Calculated properties

## Pt₂As [C2/m]
DFT (r2SCAN) results
absorption of a small sphere in water (400 to 700 nm): 14 μm²/μm³
absorption of a small sphere in water (700 to 1350 nm): 4.5 μm²/μm³